Computed values

## Ta₃NbTi₂C₆ (P3m1), V_C× (site 2 of 6), 48 atoms/cell
r²SCAN+SOC results
density of electronic states g(E) within roughly 0.4 eV on either side of the Fermi level: 0.306 states/eV per atom

## Y3Zn2Al3 (Cmcm), neutral Al-on-Y antisite (next to 5 Al, 6 Y and 4 Zn), 48-atom cell
HSE12 results
density of electronic states g(E) within roughly 0.4 eV on either side of the Fermi level: 0.430 states/eV per atom

## Ni₄AlGe (Pmc2₁), V_Ge×, 24 atoms/cell
DFT-r2SCAN results
density of electronic states g(E) within roughly 0.4 eV on either side of the Fermi level: 0.679 states/eV per atom

## Mg₃AlB₈ (P6/mmm), V_Al×, 48 atoms/cell
DFT-PBEsol results
density of electronic states g(E) within roughly 0.4 eV on either side of the Fermi level: 0.223 states/eV per atom

## TaMoS₄ (Pc)
r²SCAN+D3(BJ) results
density of electronic states g(E) within roughly 0.4 eV on either side of the Fermi level: 0.437 states/eV per atom

## Y5Si3 (P63/mcm), Sn substituting for Si, 1 in 12
DFT-HSE06 results
density of electronic states g(E) within roughly 0.4 eV on either side of the Fermi level: 0.436 states/eV per atom

## W₃Mo₃Al₂ (R32), V_Mo×, 32 atoms/cell
rSCAN results
density of electronic states g(E) within roughly 0.4 eV on either side of the Fermi level: 0.476 states/eV per atom

## L12 Pt₃Sn (Pm-3m), Ga_Sn, site fraction 1/8
DFT-PBEsol results
density of electronic states g(E) within roughly 0.4 eV on either side of the Fermi level: 0.369 states/eV per atom

## C40 TaSi2 (P6422)
DFT (LDA) results
density of electronic states g(E) within roughly 0.4 eV on either side of the Fermi level: 0.303 states/eV per atom

## MoCo₃Si₅ (I-4m2)
DFT (LDA) results
density of electronic states g(E) within roughly 0.4 eV on either side of the Fermi level: 0.304 states/eV per atom

## NbW₄S₈Se₂ (Cm)
r²SCAN+rVV10 results
density of electronic states g(E) within roughly 0.4 eV on either side of the Fermi level: 0.237 states/eV per atom

## NbMoS2Se2 (P-6m2)
vdW-DF-C09 results
density of electronic states g(E) within roughly 0.4 eV on either side of the Fermi level: 0.469 states/eV per atom